hydroxylated monoclinic HfO2(001) surface (7.6 bridging OH/nm²), O atom (bonded to H and C, and to Hf of the surface; donating an H bond to O) of intact adsorbed MeOH, coverage = 0.95/nm2 / HSE06 ΔSCF on r²SCAN+rVV10 geometries (remark: its lab check passed, but had no case like this) / O 1s binding energy (referenced to the vacuum level of the adsorbate-free surface, calibrated to one measured line): 538.79 eV / ΔBE(O 1s) vs. the substrate peak: 3.47 eV